Simulation summary

PW91 run on Hf₂SnS₆ (C2/m), nanosheet, 1 layer finished: ionisation energy = 6.56 eV
AM05 run on WGeSi (I4mm), neutral germanium antisite on the tungsten site, 27-atom cell, from the pure elements (remark: doubtful: it includes the strain energy of another functional's geometry) finished: energy of formation = 3.98 eV